DFT results

Formula  Space group  Theory  Result
Sc3RhAl2  P4/mmm  r2SCAN  maximum ρλ over the transport axes 25.5 ×10⁻¹⁶ Ω m²
Au4Mn  Immm, orthorhombic  r2SCAN  average partial charge on manganese by Bader partitioning 1.07 e; average partial charge on gold by Bader partitioning -0.27 e
Bi2Ni3Se2  R-3m, rhombohedral  r2SCAN  maximum ρλ over the transport axes 15.3 ×10⁻¹⁶ Ω m²
ordered Sr0.75Ca0.25Rh2  R3m, rhombohedral  r2SCAN  K0 122 GPa